Calculated properties

SnBr2 (Pnma) by HSE12s => calculated energy gap 3.11 eV; vs lab value: band gap 3.4 eV
BaZnPbGa2 (Imm2) by HSE06 hybrid DFT => calculated energy gap 0.00 eV
SrCd2Hg6 (Immm) by HSE06 hybrid DFT => calculated energy gap 0.00 eV
Y4HfZr3O14 (R-3m) by LDA+U => calculated energy gap 2.88 eV
CH3Cl3Sn (Pnma), at 3 GPa by rSCAN => calculated energy gap 4.21 eV
C4HN5 (P21/c), +0.5% uniaxial strain along [100] by evGW0@r²SCAN => calculated energy gap 7.21 eV
ThCuPO (P4/nmm), -1% biaxial strain in the (110) plane by r2SCAN meta-GGA => calculated energy gap 0.00 eV
RuAsS (P2_1), on the lattice of RuAsSe by HSE06 hybrid DFT => calculated energy gap 1.85 eV; vs lab value: unstrained RuAsS (arsenopyrite type, P21/c): optical gap 1.2 eV (298 K, approximate, diffuse reflectance)
Ti2Nb2MoNi (P4mm), -3% biaxial strain in the (110) plane by HSE06 hybrid DFT => calculated energy gap 0.00 eV
FrLiHgS2 (I-4m2), on the lattice of FrLiHgSe2 by r²SCAN0 => calculated energy gap 2.68 eV
LaIrC2 (P4_1) by HSE06 hybrid DFT => calculated energy gap 0.00 eV
HgB2C8N8 (P-3m1) by B3PW91 => calculated energy gap 6.72 eV
Be4ZnTe5 (I-4m2) by mBJ => calculated energy gap 2.61 eV
AlSb2Se (P-1), on the lattice of InSb2Se by HSE06 hybrid DFT => calculated energy gap 1.01 eV
UFeS3 (Cmcm) by HSE06 hybrid DFT (remark: doubtful: it relaxed to a cell whose proportions differ from the given one's by over 8%) => calculated energy gap 1.54 eV
In2Cu3SnSb3 (Cm), +1.5% uniaxial strain along [010] by r2SCAN meta-GGA => calculated energy gap 0.00 eV
SrScAlSe4 (P4/nbm) by HSE06 hybrid DFT => calculated energy gap 3.49 eV
Cs3K2AuP2 (R-3m) by HSE06 hybrid DFT => calculated energy gap 1.77 eV
InSb2Se (P-1) by MGGAC (remark: doubtful: the gap is so narrow that the bands may be crossed or inverted) => calculated energy gap 0.11 eV
monoclinic ZrO2 by HSE06 hybrid DFT => calculated energy gap 5.30 eV; vs lab value: band gap 5.83 eV (monoclinic, direct)
Zn2Al3 (P-3m1), on the lattice of Au2Al3 by HSE06 hybrid DFT => calculated energy gap 0.00 eV
Mg4Sc2N (I4/mmm) by HSE03 => calculated energy gap 0.00 eV
Mo2As2P (Cm) by HISS => calculated energy gap 0.00 eV
LaCdGa (P63/mmc) by HISS => calculated energy gap 0.00 eV